DFT results

Formula	Symmetry	Theory	Bulk modulus K [GPa]
Fe$_{2}$Pd$_{5}$ intermetallic	Immm	EAM (force field)	194
ScBi2Sb	Cmc21	DFT (PBEsol)	58
Zr2IrGa3	R-3m	PET-OMat-S (machine-learned potential)	137
lithium magnesium platinum arsenide (LiMgPtAs)	F$\bar{4}$3m	DFT (PBEsol)	99
ScInPo$_{2}$	P$\bar{3}$m1	PET-MAD-S 1.6 (machine-learned potential)	32
Mg$_{2}$Cd$_{2}$SSe$_{3}$	P3m1	DFT (r2SCAN)	53
C2N2O6Se2	C2/c	rVV10	16
Hf4TeSe3	P1	PET-MAD-S 1.6 (machine-learned potential)	119